h-boron nitride [P63/mmc], nitrogen–aluminum complex (N_B–Al_B), at the measured lattice, charge +1, spin 1/2, about C1 symmetry, nucleus: N with 1 N at 1.40 Å and 2 B at 1.47 to 1.52 Å, 1.4 Å from the atom with the most spin by r2SCAN on HSE06 geometries (remark: in a test radical the isotropic part was over 25% off the all-electron value) -> a_iso(¹⁴N) 2.56 MHz, axial part b of the ¹⁴N hyperfine interaction (A∥ = a_iso + 2b) 5.63 MHz
wurtzite AlN [P63mc], Re on Al's site, charge -1, spin 5/2, about C3v symmetry, nucleus: N with 3 Al at 1.84 to 1.85 Å and 1 Re at 2.15 Å, 2.15 Å from the atom with the most spin, mean of 3 alike by HSE06 -> a_iso(¹⁴N) 2.11 MHz, axial part b of the ¹⁴N hyperfine interaction (A∥ = a_iso + 2b) -0.20 MHz, ¹⁴N quadrupole coupling constant e²qQ/h 0.66 MHz, asymmetry parameter η 0.22, ∫(ρ↑ − ρ↓) dV over the atom's Voronoi cell 0.203 electrons, s-projected spin magnetization within the atom's PAW sphere 0.004 electrons
β-trisilicon tetranitride [P63/m], technetium incorporated on the silicon sublattice, charge -2, spin 1/2, about C1 symmetry, nucleus: N with 2 Si at 1.64 Å and 1 Tc at 2.05 Å, 2.05 Å from the atom with the most spin by HSE06 -> a_iso(¹⁴N) 0.02 MHz, axial part b of the ¹⁴N hyperfine interaction (A∥ = a_iso + 2b) 2.37 MHz, ∫(ρ↑ − ρ↓) dV over the atom's Voronoi cell 0.050 electrons, l = 1 component of the spin population in the atom's PAW sphere 0.017 electrons
α-gallium mononitride, zinc–magnesium complex (Zn_Ga–Mg_Ga), charge 0, spin 1, about Cs symmetry, nucleus: N with 3 Ga at 1.92 to 1.94 Å and 1 Zn at 2.01 Å, 3.22 Å from the atom with the most spin, mean of 2 alike by HSE06 (remark: probably depends on the cell's size) -> a_iso(¹⁴N) 3.48 MHz, axial part b of the ¹⁴N hyperfine interaction (A∥ = a_iso + 2b) 3.28 MHz, ∫(ρ↑ − ρ↓) dV over the atom's Voronoi cell 0.149 electrons, s-projected spin magnetization within the atom's PAW sphere 0.005 electrons, l = 1 component of the spin population in the atom's PAW sphere 0.107 electrons
disilicon dinitride oxide (Si2N2O) [Cmc21], phosphorus–fluorine complex (P_Si–F_O), charge +1, spin 1/2, about C1 symmetry, nucleus: N with 1 P at 1.64 Å and 2 Si at 1.76 to 1.78 Å, 1.64 Å from the atom with the most spin by HSE06 -> a_iso(¹⁴N) 14.8 MHz, axial part b of the ¹⁴N hyperfine interaction (A∥ = a_iso + 2b) 7.73 MHz, ¹⁴N quadrupole coupling constant e²qQ/h -2.61 MHz, asymmetry parameter η 0.68, ∫(ρ↑ − ρ↓) dV over the atom's Voronoi cell 0.133 electrons, s-projected spin magnetization within the atom's PAW sphere 0.007 electrons